compound; case; method; remark; N 1s core-level shift relative to N bonded to 2 C and one Hf in gas-phase Hf(NEtMe)4 [eV]; N 1s core-level shift in the initial-state approximation, referenced to N bonded to 2 C and one Hf in the free Hf(NEtMe)4 molecule [eV]; N 1s core-level shift (final-state part only) vs. N bonded to 2 C and Hf in gas-phase tetrakis(ethylmethylamino)hafnium [eV]
hydroxylated α-cristobalite SiO2(101) (single silanols, 4.9 OH/nm²); "N atom (in C6H15HfN2; bonded to 2 C and Hf; accepting an H bond from O) of the adsorbed product of the step O-Hf(NEtMe)3* → O-Hf(NEtMe)(NMeCHMe)* + HNEtMe (earlier: Hf(NEtMe)4 binds at O-H and loses NEtMe as HNEtMe), coverage 0.61 × 10¹⁴ cm⁻²"; r²SCAN ΔSCF on r²SCAN+rVV10 geometries; "not checked against measurements; the product may have lower forms"; 0.39; 0.81; -0.42